Calculated properties

At the transition-state theory on HSE06-D3(BJ)//r2SCAN+rVV10 level, the reaction O-H* + GaCl3 → O-GaCl2* + HCl at a full inhibitor layer of aniline (bound by aniline + OH* → C6H6N* + H2O; 4.2 per nm²) on amorphous HfO2 with 6.7 OH per nm² (1.19 nm² cell, gas at 10 Pa) (remark: not checked against measurements; one patch of a glass that a learned potential made; with estimated vibrations) shows a log10 of the rate constant of the reaction from the adsorbed state in s⁻¹ (250 °C) of -3.3. According to transition-state theory on rev-vdW-DF2//r2SCAN+rVV10, the reaction O-H* + HfCl4 → O-HfCl3* + HCl on dried non-crystalline SiO2 featuring exposed, strained Si sites and free OH groups at an areal density of 1.4 nm⁻² (cell footprint 1.45 nm², gas pressure set to 10 Pa) (remark: this method missed its lab check on sticking probabilities; a lower path may exist; one patch of a glass that a learned potential made; the slab has a lower form; with estimated vibrations) has a log10 of the rate constant of the reaction from the adsorbed state in s⁻¹ (250 °C) of 5.9. At the transition-state theory on rev-vdW-DF2//r2SCAN+rVV10 level, the reaction Ru(tmm)(CO)3 → Ru(CO)3* + tmm* (Ru(tmm)(CO)3 = tricarbonyl(trimethylenemethane)ruthenium) on bare NiAl(110) (0.92 nm² cell, gas at 10 Pa) (remark: this method missed its lab check on sticking probabilities; a higher saddle may lie on the way; the adsorbed molecule has a nearly broken bond; the saddle covers only part of the step; the saddle may be that of another motion) shows a log10 of the rate constant of the reaction from the adsorbed state in s⁻¹ (250 °C) of 9.6. At the transition-state theory on rev-vdW-DF2//r2SCAN+rVV10 level, the reaction [C4H10O3Si]* + Ru(tmm)(CO)3 → [C4H10O3Si]Ru(tmm)(CO)2* + CO (Ru(tmm)(CO)3 = tricarbonyl(trimethylenemethane)ruthenium) at a full inhibitor layer of butyltrihydroxysilane (bound by Si(nBu)(OH)3 → SiC4H11O3* + ½ H2; 5.4 per nm²), less one molecule per cell, on clean Cu(111) (cell footprint 1.48 nm², gas pressure set to 10 Pa) (remark: not checked against measurements; a lower path may exist; from a constrained structure, not a true saddle; the reference layer relaxed to a lower form; with estimated vibrations) shows a log10 of the rate constant of the reaction from the adsorbed state in s⁻¹ (250 °C) of -25.9.